Within DFT (PBEsol), Pt3Ni2Au (space group P4/mmm) (at 5 GPa) is found to have an average DOS within approximately ±0.2 eV of the Fermi level of 1.258 states/eV per atom, a spin polarization near E<sub>F</sub> of -35.90 % and a max. atomic spin moment m<sub>s</sub> of 0.686 μB.
Within vdW-DF2, Al<sub>3</sub>Si (space group Pm-3m, no. 221) (using the Al<sub>3</sub>Ge cell parameters) (remark: doubtful) is found to have an average DOS within approximately ±0.2 eV of the Fermi level of 0.459 states/eV per atom and a ⟨v<sub>F</sub>⟩ of 9.178 10⁵ m/s.